First-principles data

r²SCAN gives non-crystalline Fe-Co-Nb (18 at.% Co and 11 at.% Nb, balance Fe) (remark: a learned potential made the glass; some cells are partly ordered) a harmonic heat capacity at 100 K of 0.235 J/(g K), a harmonic heat capacity at 150 K of 0.311 J/(g K), a harmonic heat capacity at 200 K of 0.349 J/(g K), a harmonic heat capacity at 250 K of 0.369 J/(g K), a harmonic heat capacity at 300 K of 0.381 J/(g K) and a harmonic heat capacity at 400 K of 0.394 J/(g K).
r2SCAN+rVV10 predicts that aluminum yttrium hafnium oxide glass (Y/(Al+Y+Hf) = 0.33, Hf/(Al+Y+Hf) = 0.25) (remark: a learned potential made the glass) has a harmonic heat capacity at 500 K of 0.515 J/(g K) and a harmonic heat capacity at 600 K of 0.535 J/(g K).
r2SCAN+rVV10 predicts that tin zinc gallium oxide glass (Zn/(Sn+Zn+Ga) = 0.34, Ga/(Sn+Zn+Ga) = 0.25) (remark: a learned potential made the glass) has a harmonic heat capacity at 500 K of 0.502 J/(g K) and a harmonic heat capacity at 600 K of 0.519 J/(g K).
r2SCAN+rVV10 predicts that indium zinc gallium tin oxide glass (Zn/(In+Zn+Ga+Sn) = 0.21, Ga/(In+Zn+Ga+Sn) = 0.09, Sn/(In+Zn+Ga+Sn) = 0.06) (remark: a learned potential made the glass) has a harmonic heat capacity at 100 K of 0.177 J/(g K), a harmonic heat capacity at 150 K of 0.256 J/(g K), a harmonic heat capacity at 200 K of 0.315 J/(g K), a harmonic heat capacity at 250 K of 0.358 J/(g K), a harmonic heat capacity at 300 K of 0.389 J/(g K) and a harmonic heat capacity at 400 K of 0.426 J/(g K).
r²SCAN predicts that non-crystalline Fe-P-B (19 at.% P and 13 at.% B, balance Fe) (remark: a learned potential made the glass) has a harmonic heat capacity at 100 K of 0.244 J/(g K), a harmonic heat capacity at 150 K of 0.348 J/(g K), a harmonic heat capacity at 200 K of 0.411 J/(g K), a harmonic heat capacity at 250 K of 0.450 J/(g K), a harmonic heat capacity at 300 K of 0.475 J/(g K) and a harmonic heat capacity at 400 K of 0.505 J/(g K).
r2SCAN+rVV10 predicts that SiAlZrON glass (32.1 at.% Si, 4.9 at.% Al, 3.7 at.% Zr, 20.2 at.% O and 39.2 at.% N) (remark: a learned potential made the glass) has a harmonic heat capacity at 500 K of 0.876 J/(g K) and a harmonic heat capacity at 600 K of 0.936 J/(g K).
r²SCAN gives non-crystalline W-Ni (27 at.% Ni, balance W) (remark: a learned potential made the glass; some cells are partly ordered) a harmonic heat capacity at 100 K of 0.112 J/(g K), a harmonic heat capacity at 150 K of 0.137 J/(g K), a harmonic heat capacity at 200 K of 0.148 J/(g K), a harmonic heat capacity at 250 K of 0.154 J/(g K), a harmonic heat capacity at 300 K of 0.158 J/(g K) and a harmonic heat capacity at 400 K of 0.161 J/(g K).
r2SCAN+rVV10 predicts that Si0.435N0.565:H glass (31 at.% H, ρ = 2.412 g/cm³) (remark: a learned potential made the glass) has a harmonic heat capacity at 100 K of 0.221 J/(g K), a harmonic heat capacity at 150 K of 0.395 J/(g K), a harmonic heat capacity at 200 K of 0.560 J/(g K), a harmonic heat capacity at 250 K of 0.710 J/(g K), a harmonic heat capacity at 300 K of 0.841 J/(g K) and a harmonic heat capacity at 400 K of 1.05 J/(g K).
r2SCAN+rVV10 predicts that AlHfSiON glass (24.5 at.% Al, 11.4 at.% Hf, 6.3 at.% Si, 28.9 at.% O and 28.9 at.% N) (remark: a learned potential made the glass) has a harmonic heat capacity at 500 K of 0.558 J/(g K) and a harmonic heat capacity at 600 K of 0.587 J/(g K).
r2SCAN+rVV10 predicts that silicon titanium boron aluminum oxide glass (Ti/(Si+Ti+B+Al) = 0.13, B/(Si+Ti+B+Al) = 0.11, Al/(Si+Ti+B+Al) = 0.07) (remark: a learned potential made the glass) has a harmonic heat capacity at 500 K of 0.962 J/(g K) and a harmonic heat capacity at 600 K of 1.02 J/(g K).
r2SCAN+rVV10 predicts that Al-Sc-O glass (cation ratio Al:Sc = 50:50) (remark: a learned potential made the glass) has a harmonic heat capacity at 100 K of 0.231 J/(g K), a harmonic heat capacity at 150 K of 0.396 J/(g K), a harmonic heat capacity at 200 K of 0.535 J/(g K), a harmonic heat capacity at 250 K of 0.644 J/(g K), a harmonic heat capacity at 300 K of 0.726 J/(g K) and a harmonic heat capacity at 400 K of 0.834 J/(g K).
r2SCAN+rVV10 gives amorphous Hf71Al29 oxynitride with 10% N (remark: a learned potential made the glass) a harmonic heat capacity at 500 K of 0.372 J/(g K) and a harmonic heat capacity at 600 K of 0.387 J/(g K).
r2SCAN+rVV10 predicts that amorphous Zn56Ge24In20 oxide (remark: a learned potential made the glass) has a harmonic heat capacity at 500 K of 0.533 J/(g K) and a harmonic heat capacity at 600 K of 0.550 J/(g K).
r2SCAN+rVV10 gives SiZrMgON glass (25.6 at.% Si, 7.4 at.% Zr, 5.8 at.% Mg, 39.8 at.% O and 21.4 at.% N) (remark: a learned potential made the glass) a harmonic heat capacity at 100 K of 0.210 J/(g K), a harmonic heat capacity at 150 K of 0.345 J/(g K), a harmonic heat capacity at 200 K of 0.460 J/(g K), a harmonic heat capacity at 250 K of 0.555 J/(g K), a harmonic heat capacity at 300 K of 0.632 J/(g K) and a harmonic heat capacity at 400 K of 0.745 J/(g K).
r²SCAN gives non-crystalline Co-Hf-Nb (20 at.% Hf and 13 at.% Nb, balance Co) (remark: a learned potential made the glass) a harmonic heat capacity at 100 K of 0.180 J/(g K), a harmonic heat capacity at 150 K of 0.228 J/(g K), a harmonic heat capacity at 200 K of 0.250 J/(g K), a harmonic heat capacity at 250 K of 0.262 J/(g K), a harmonic heat capacity at 300 K of 0.269 J/(g K) and a harmonic heat capacity at 400 K of 0.276 J/(g K).
r2SCAN+rVV10 gives Te-Ge-Si glass (18 at.% Ge and 12 at.% Si, balance Te) (remark: a learned potential made the glass) a harmonic heat capacity at 500 K of 0.232 J/(g K) and a harmonic heat capacity at 600 K of 0.233 J/(g K).